Simulation summary

DFT-LDA gives Ga-doped wurtzite Al₀.₆₇Sc₀.₃₃N with Ga on 8.33% of cation sites (stress-free, single Al₂₈Sc₁₆Ga₄N₄₈ special quasirandom structure, collective polarization reversal through the hexagonal-BN-like intermediate) (remark: not checked against measurements) a ferroelectric switching barrier of 61.7 meV per formula unit and a total energy change on polarization reversal with the dopant configuration frozen of 2.2 meV per formula unit.
r2SCAN+rVV10 gives W on free-standing pristine graphene under +6% biaxial strain (tensile) (at the saddle point for penetration through the sheet) (remark: the spin state depends on the k-mesh) a Hirshfeld atomic spin moment, W of 1.17 μB and a net magnetic moment (spin) of 2 μB.
harmonic transition-state theory on rev-vdW-DF2 predicts that the decomposition of surface-bound N₂H₄ to surface-bound NH₂NH and hydrogen adatom on Ir(211) (remark: this method missed its lab check on barriers) has a base-10 logarithm of the forward reaction rate constant in s⁻¹ at 200 °C of 7.8, a base-10 logarithm of the forward reaction rate constant in s⁻¹ at 300 °C of 8.6, a base-10 logarithm of the forward reaction rate constant in s⁻¹ at 400 °C of 9.3, a log10 kb (s⁻¹ per site, unit coverages) at 300 °C of 3.5 and a log10 of the reaction probability per gas-surface collision at 300 °C of 0.0.
B2GP-PLYP-D3(BJ)//ωB97X-D3(BJ) predicts that the gas-phase dissociation Mo(dmae) → Mo + dmae (dmae: 2-dimethylaminoethoxo) (remark: not checked against measurements) has an energy required to break the bond at T = 0 K of 3.54 eV.